First-principles data

* MnFe2ReO6 (space group R3): r2SCAN+U net magnetization 0.20 μB per atom
* Li3SCl (space group Pmc21): DFT-r2SCAN net magnetization 0.00 μB per atom
* NaHgAs (space group P63/mmc): r2SCAN+rVV10 net magnetization 0.00 μB per atom
* Ba5Fe11O20(BO3) (space group R3, rhombohedral): DFT-r2SCAN net magnetization 0.12 μB per atom
* Fe3InSnS2 (space group R-3m, rhombohedral): DFT-r2SCAN net magnetization 1.00 μB per atom
* Gd2OCl4 (space group P2_1/m, monoclinic): DFT-r2SCAN net magnetization 0.00 μB per atom
* CdMoBr6 (space group C2, monoclinic): r2SCAN+rVV10 net magnetization 0.25 μB per atom
* CsGaTi2O6 (space group Immm, orthorhombic): r2SCAN+rVV10 net magnetization 0.00 μB per atom
* TlPdF3 (space group Pm-3m, cubic): DFT-r2SCAN net magnetization 0.40 μB per atom
* MgTi2H6 (space group P-3m1, trigonal): DFT-PBE net magnetization 0.00 μB per atom
* MoRhP (space group P-62m, hexagonal): DFT-PBE net magnetization 0.00 μB per atom
* Au2Ga (space group Cmc2_1, orthorhombic): DFT-r2SCAN net magnetization 0.00 μB per atom
* Rb4LiAlO4 (space group I222, orthorhombic): DFT-r2SCAN net magnetization 0.00 μB per atom
* Cs2AgCuO2 (space group Amm2, orthorhombic): DFT-r2SCAN net magnetization 0.00 μB per atom
* Mn4TaS8 (space group P1, triclinic): DFT-r2SCAN (remark: the magnetic order is undecided) net magnetization 0.69 μB per atom
* KLiBeO2 (space group Pbcm, orthorhombic): r2SCAN+rVV10 net magnetization 0.00 μB per atom
* Cs2MnSe2 (space group Ibam, orthorhombic): r2SCAN+rVV10 net magnetization 0.00 μB per atom
* Sc2CrBe3 (space group R-3m, rhombohedral): DFT-r2SCAN net magnetization 0.00 μB per atom
* NdBeSi (space group P63/mmc): DFT-PBE (remark: 4f moments left out) net magnetization 0.00 μB per atom
* Mn3Cr2O6 (space group C2/m, monoclinic): r2SCAN+U (remark: the magnetic order is undecided) net magnetization 1.00 μB per atom
* BiF3 (space group Pnma): DFT-r2SCAN net magnetization 0.00 μB per atom
* Ba2CrO3 (space group Immm, orthorhombic): r2SCAN+U net magnetization 0.00 μB per atom
* Hf2Re3Pt (space group P6_3/mmc, hexagonal): DFT-r2SCAN net magnetization 0.00 μB per atom
* Sc2MnCo5B2 (space group P4/mbm, tetragonal): DFT-r2SCAN (remark: the magnetic order is undecided) net magnetization 0.00 μB per atom
* La3YN4 (space group R-3m, rhombohedral): DFT-r2SCAN net magnetization 0.00 μB per atom
* ScIr3B4 (space group P6_3/m, hexagonal): DFT-PBE net magnetization 0.00 μB per atom
* V3AlN (space group Pm-3m, cubic): DFT-r2SCAN net magnetization 0.00 μB per atom
* Na2CdSe2 (space group Ibam): DFT-r2SCAN net magnetization 0.00 μB per atom
* Ba4NI3Cl2 (space group P1, triclinic): r2SCAN+rVV10 net magnetization 0.00 μB per atom
* MgAl2O(BO3)2 (space group R-3, rhombohedral): DFT-HSE06 net magnetization 0.00 μB per atom
* KSrMo8O12 (space group P4/m, tetragonal): DFT-r2SCAN (remark: the magnetic order is undecided) net magnetization 0.00 μB per atom
* RuIr (space group P-6m2, hexagonal): DFT-r2SCAN net magnetization 0.00 μB per atom